DFT results

AlN, pair made of an oxygen-for-nitrogen substitution and a sulfur-for-nitrogen substitution, charge +1, spin 1/2, about C1 symmetry, nucleus: Al with 3 N at 1.88 to 1.91 Å and 1 O at 2.04 Å, 2.69 Å from the atom with the most spin / r²SCAN on HSE06 geometries (remark: this charge is never the stable one) / quadrupole coupling eQVzz/h of ²⁷Al: 11.7 MHz / net spin on the atom (in its Voronoi cell): 0.168 electrons